Simulation summary

formula & space group & case & functional & remark & surface energy [J/m^2] \\
\hline
Ra2AuO3 & Immm & (001) surface, 20.1 Å film & GGA-PBEsol & doubtful & 0.50 \\
CsO$_{3}$ (caesium ozonide) & P2$_{1}$/c, No. 14 & (010) facet, 9.0 Å film & HSE & doubtful: it includes the strain energy of another functional's geometry & 0.07 \\
ScRu$_{2}$Ga$_{2}$ & P4/mbm, No. 127 & (100) facet, 7.0 Å film & HSE & doubtful: it includes the strain energy of another functional's geometry & 2.11 \\
AuBiO$_{2}$ & P2$_{1}$/m, No. 11 & (010) facet, 10.9 Å film & r²SCAN & - & 0.45 \\
Y$_{2}$NO & R$\bar{3}$m, No. 166 & (10$\bar{1}$0) facet, 9.8 Å film & HISS & doubtful: it includes the strain energy of another functional's geometry & 1.73 \\
Mg3WO6 & P21/c & (001) surface, 11.3 Å film & LAK & doubtful: it includes the strain energy of another functional's geometry & 1.35 \\
η-Ti3N2 & R-3m & (11-20) surface, 6.0 Å film & r²SCAN & - & 2.88 \\
LaZrTe$_{3}$ & C2/m, No. 12 & (110) facet, 7.8 Å film & HSE & doubtful: it includes the strain energy of another functional's geometry & 0.45 \\
V$_{3}$Al & P4/mmm, No. 123 & (110) facet, 10.8 Å film & r²SCAN & - & 2.51 \\
Sc$_{2}$S$_{2}$Te & Immm, No. 71 & (010) facet, 5.1 Å film & MACE-MPA-0 (machine-learned potential) & - & 0.25 \\
ScWN$_{3}$ & P2$_{1}$/m, No. 11 & (010) facet, 6.9 Å film & r²SCAN & - & 1.44 \\
LiGdO$_{2}$ & Pnma, No. 62 & (100) facet, 11.3 Å film & rigid-ion Morse (force field) & - & 1.37 \\